Simulation summary

crystal & symmetry & system & functional & result \\
\hline
Lu4N3 & I4/mmm & on the lattice of Y4N3 & hybrid DFT (HSE06) & DOS within ~0.2 eV of E$_F$ 0.275 states/eV per atom \\
Hf3Se4Te2 & C2/m & -1.5% biaxial strain in the (100) plane & r2SCAN+rVV10 & DOS within ~0.2 eV of E$_F$ 0.066 states/eV per atom \\
β-Sn & - & under uniaxial strain of -1.2% in the [100] direction & HSE12s & DOS within ~0.2 eV of E$_F$ 0.403 states/eV per atom; Fermi-surface average of v$_F$ 14.53 10⁵ m/s; longitudinal stress in uniaxial tension (+) or compression (−) -0.645 GPa \\
vanadium sulfide (V$_5$S$_4$) & I4/m, tetragonal & - & r2SCAN+rVV10 & DOS within ~0.2 eV of E$_F$ 0.586 states/eV per atom \\
Ta$_2$Mo$_3$C$_2$N$_3$ & P3m1, trigonal & - & AM05 & DOS within ~0.2 eV of E$_F$ 0.212 states/eV per atom \\
ordered BaSn$_{0.5}$Ge$_{0.5}$ & Amm2, orthorhombic & - & vdW-DF3-opt2 & DOS within ~0.2 eV of E$_F$ 0.388 states/eV per atom; Fermi-surface average of v$_F$ 3.103 10⁵ m/s \\
B2 RhAl & Pm-3m & -2% biaxial strain in the (110) plane & r2SCAN+rVV10 & DOS within ~0.2 eV of E$_F$ 0.257 states/eV per atom; Fermi-surface average of v$_F$ 5.821 10⁵ m/s; elastic strain energy 15.20 meV per atom; ⟨σ$_∥$⟩ (tension positive) -9.534 GPa \\
Ta3VRh4 & I4/mmm & - & r2SCAN+SOC & DOS within ~0.2 eV of E$_F$ 0.846 states/eV per atom \\